Calculations on polar orthorhombic (Pca21) HfO2 with Al on 6.25% of the cation sites, Gd on 6.25% of the cation sites and compensating vacancies on 3.12% of the O sites (stress-free, one quasi-random Hf28Al2Gd2O62 cell, uniform polarization reversal with the polar and spacer layers swapping roles) with r2SCAN+rVV10 (remark: not checked against measurements; the polar phase is strongly distorted) yield a ferroelectric switching barrier of 36.5 meV per formula unit, a ΔE(reversed − initial), same dopant site occupancy of 28.5 meV per formula unit and a P_s along c (ΔP/2) of 33.1 μC cm⁻². With DFT (r2SCAN), we obtain for interstitial Os in Ti3SiC2 (P63/mmc) (remark: not checked against measurements) a solution energy of Os relative to bulk Os of 0.86 eV. Calculations on the (F_N + Sc_Ga) complex in GaN (total magnetic moment 0 μB for q = +2 and 1 μB for q = +1) with hybrid DFT (HSE06) (remark: one charge is never the lowest (negative U); such values missed their lab check) yield a reorganisation energy λ for q = +2, starting at the q = +1 equilibrium geometry of 1.49 eV. Calculations on the reaction Ru(EtCp)(dmpd)* → Ru(dmpd)* + (EtCp)* on Ru(0001) precovered with 1.3 dmpd per nm² (1.59 nm² cell, dmpd: 2,4-dimethylpentadienyl) with RPBE//rev-vdW-DF2 (remark: the path may rise further; a lower path may have been missed; only an estimate, as no saddle converged; the reactant is unbound in this method, so this means little) yield a forward barrier E_a,fwd, referenced to the adsorbed reactant of 3.06 eV. With hybrid DFT (HSE06), we obtain for the (O_As + H_i) complex in GaAs (M_tot = 1 μ_B at q = +1, M_tot = 0 μ_B at q = 0, metastable state at q = 0) (remark: one charge is never the lowest (negative U); it has rearranged away from the named sites; such energies were too low in their lab check) a classical (Franck-Condon) emission energy for radiative electron capture at charge +1 of 0.26 eV and a vertical absorption energy for exciting a valence band electron to the defect at charge +1 of 1.09 eV. Calculations on (0001)-oriented wurtzite AlN between shorted (111)-oriented platinum electrodes (8 cation planes thick, fcc Pt strained to fit the film, abrupt single-domain model, with 2/3 N added for each outermost cation at its top interface) with TASK on r2SCAN+rVV10 geometries (remark: not checked against measurements; an electrode reconstructed; such voltages were far off in lab checks, mostly with the wrong sign) yield a built-in potential at zero displacement field (top minus bottom electron barrier) of 0.00 V. With HSE06 on r2SCAN geometries, we obtain for a Zn atom (bonded to 4 O at 1.85 to 2.41 Å) in amorphous gallium-zinc oxide (1:1 Ga:Zn) (defect-free quenched configuration #8) (remark: such values missed their lab check; a learned potential made the glass) an electric quadrupole interaction constant C_Q(⁶⁷Zn) of 41.7 MHz. Calculations on interstitial N2 in amorphous Ga-Zn-O (Ga:Zn = 1:2) (at a void-edge site hosting molecular N2 at q = 0, one N coordinated to Zn at 2.42 Å, the other not metal-coordinated, E_F = E_C, N2 gas reference) with DFT (r2SCAN) (remark: a learned potential made the glass; not checked against measurements; without dispersion; one site in one model) yield a defect formation energy E^f[X^q] for q = 0 of 0.57 eV. Calculations on the band of the C-H stretch of CH bonded to three C (the lower in wavenumber of 2 such; one mode per cell) at the reacting site after the step C-H* + Hf(NMe2)4 → C-Hf(NMe2)3* + HNMe2 on diamond(111), with one H on each top C atom (0.9 nm² cell) with DFT-PBEsol (remark: not checked against measurements; the product may have lower forms) yield an IR intensity per cell with the field normal to the surface of 20 km/mol. With PBE0-D3(BJ)//ωB97X-D3(BJ), we obtain for the gas-phase dissociative ionization e⁻ + Ga(SMe)3 → Ga(SMe)2 + SMe⁺ (rearranged) + 2 e⁻ (remark: not checked against measurements) a reaction threshold energy from thermochemistry at 0 K of 11.28 eV. With r2SCAN + Kubo-Greenwood on PBEsol geometries, we obtain for random substitution of rhodium by tantalum in cubic Rh (Fm-3m) (c = 5.8/100 per lattice site, no phonons, direction-averaged) a residual (zero-temperature) resistivity of 15.9 μΩ cm and a concentration-normalised residual resistivity of the defects of 2.8 μΩ cm per % of sites. Calculations on the breaking in water of the titanium–oxygen bond of Ti(OH)3-OTi(OH)3, a cluster mimicking TiO2, by NH2OH binding through its own oxygen (3 additional explicit H₂O, etchant at 1 mol L⁻¹, path starting with binding of the new group at the metal center) with ωB97M-V/SMD//B3LYP-D4 (remark: this method missed its lab check; the change with temperature is unreliable; the metal has fewer neighbors than in many solids, so may react far more easily than its film; the metal may hold too few waters; ωB97M-V's barriers on metals are below measured ones; forms with a further bridge, which can be much lower, were left out) yield a Gibbs energy of activation at 80 °C taken as the largest increase from the reactants or any preceding minimum of 41.3 kJ mol⁻¹ and a log₁₀(k_TST/s⁻¹) per bond (80 °C, [etchant] = 1 M) of 6.8. Calculations on interstitial H in amorphous In-Sn-Zn oxide (In:Sn:Zn = 1:1:1) (150-atom sample no. 4) with HSE06 (relaxed in HSE06) (remark: a learned potential made the glass; not checked against measurements; the RPA puts such levels lower in energy) yield a level depth E_C − ε(+1/-1) with each charge at its own most stable site (charge -1 limited to the hydride form) of -1.25 eV and an E_C − ε(+1/-1) with each charge state at its lowest-energy site of -0.76 eV. Calculations on atomic O adsorbed on Si-terminated Mo3Si(110) precovered with 17.7 O per nm² (1.35 nm² cell) with rev-vdW-DF2 (remark: this method missed its lab check on clean surfaces; the surface itself rearranges; the layer rearranges into a lower form than its reference; the layer has a lower arrangement that the search missed; may include a further rebuilding of the surface) yield an energy of formation from H2O(g) and H2(g) of -0.77 eV and an E_ads − E_ads(clean surface), positive if weaker of -0.11 eV. With HSE06 ΔSCF on r2SCAN+rVV10 geometries, we obtain for a C atom (bonded to 3 C) of intact adsorbed Pt(MeCp)Me3 on bare Ge(100), with buckled dimers (p(2×2)) (coverage 0.78 per nm²) (remark: not checked against measurements; partly dissociated, with a bond stretched by over 18%; at best metastable, as a reacted form is lower; less sure, as electrons probably drifted into a level that the hole pulls down) a core-level C 1s binding-energy shift (relative to C bonded to 3 C and Pt in gaseous Pt(MeCp)Me3) of -1.29 eV. With PBE0-D3(BJ)/SMD//B3LYP-D4, we obtain for HF2⁻ attack on a SiF3-OSi(OH)3 cluster representing SiO2 with Si–O bond rupture in aqueous medium (1 additional explicit water molecule(s), etchant 1 mol/L, associative pathway) (remark: this method missed its lab check; with so few waters the separated reactants lie too high, so the etchant seems too reactive) a ΔG(INT3, adduct) vs. separated reactants at 25 °C of -30.7 kJ mol⁻¹, a Gibbs free energy of the fourth transition state (Si-O bond cleavage) relative to the separated reactants at 25 °C of -18.6 kJ mol⁻¹ and a ΔG of the product complex vs. separated reactants (25 °C) of -36.3 kJ mol⁻¹.